First-principles data

- chlorine interfacial diffusion at the coincidence-lattice interface of Cu(111) against N-terminated WC-type TaN(0001), 4:3 surface unit cells, twist angle 30°, in-plane strain in TaN of -0.6% and -0.6%: RPBE (remark: the same calculation in r2SCAN missed its lab check; an idealized interface) ΔE for moving the solute from its most stable bulk Cu site to the segregation site (negative = downhill) -0.51 eV
- diffusion of Co within the plane of the Σ3 (111)/[1-10] symmetric tilt GB of FCC Cu: r²SCAN (remark: this method missed its lab check) ΔE for moving the solute from its most stable bulk Cu site to the segregation site (negative = downhill) 0.01 eV